optB88-vdW//r2SCAN+rVV10 predicts that the reaction O-H* + Ru(PhEt)(Et-chd) → O-Ru(PhEt)(Et-chd·H)* (Ru(PhEt)(Et-chd) = (1-ethyl-1,4-cyclohexadiene)(ethylbenzene)ruthenium) at a full inhibitor layer of acetic acid (bound by AcOH + OH* → C2H3O2* + H2O; 3.4 per nm²), less one molecule per cell, on amorphous SiO2 with 4.1 OH per nm² (1.45 nm² cell) (remark: not checked against measurements; a spectator ligand has slipped on or left its metal; an unconfirmed saddle; one patch of a glass that a learned potential made; the slab has a lower form) has a ΔE_TS (vs. separated reactants) of 0.40 eV and a transition-state energy difference between the inhibited and uninhibited surfaces (inhibited − uninhibited, each at its best site) of 1.57 eV.
r2SCAN+rVV10 gives the reaction Ru(tmm)(CO)3 → C7H5O3Ru* + H* (by C-H scission; Ru(tmm)(CO)3 = tricarbonyl(trimethylenemethane)ruthenium) at a full inhibitor layer of 1,2,4-triazole (bound by triazole → C2H3N3*; 3.8 per nm²) on bare Ru(0001) surface (surface cell area 1.57 nm²) (remark: not checked against measurements) a ΔE_TS (vs. separated reactants) of 0.43 eV, an activation energy from the adsorbed state of 1.17 eV, a transition-state energy difference between the inhibited and uninhibited surfaces (inhibited − uninhibited, each at its best site) of 4.07 eV and an energy of the adsorbed products relative to the separated reactants of -0.28 eV.
ωB97M-V//r2SCAN+rVV10 gives the reaction [C4H10N]H* + HfCp(NMe2)3 → [C4H10N]Hf(C5H5)(NMe2)2* + HNMe2 (HfCp(NMe2)3 = (cyclopentadienyl)tris(dimethylamido)hafnium) at a full inhibitor layer of butylamine (bound by BuNH2 → C4H11N*; 1.7 per nm²) on amorphous Si3N4 with 4.3 NH2 and 4.3 NH per nm² (1.16 nm² cell) (remark: not checked against measurements; an unconfirmed saddle; its edge-sharing tetrahedra may be unusually reactive; one patch of a glass that a learned potential made; other bonds change too; the slab has a lower form) a ΔE_TS (vs. separated reactants) of -0.10 eV and an activation energy from the adsorbed state of 1.15 eV.
r2SCAN+rVV10 predicts that the reaction Hf(NMe2)4 → Hf(NMe2)3* + NMe2* (Hf(NMe2)4 = tetrakis(dimethylamido)hafnium) at a full inhibitor layer of (diethylamino)trimethylsilane (bound by SiMe3(NEt2) → SiC7H18N* + ½ H2; 2.0 per nm²) on bare W(110) surface (surface cell area 1.48 nm²) (remark: not checked against measurements; an unconfirmed saddle; other bonds change too; the inhibitors move aside, over an unknown barrier) has a ΔE_TS (vs. separated reactants) of 1.22 eV, an activation energy from the adsorbed state of 2.06 eV and a transition-state energy difference between the inhibited and uninhibited surfaces (inhibited − uninhibited, each at its best site) of 4.80 eV.